First-principles data

formula	system	theory	remark	¹⁷O C_Q [MHz]
low-density non-crystalline InGaZnO4 (mass density 5.53 g/cm³)	O atom (bonded to 2 Ga and 1 Zn at 1.84 to 1.89 Å), undefected host, quenched structure no. 7	r2SCAN with semicore states	such values missed their lab check; a learned potential made the glass	5.32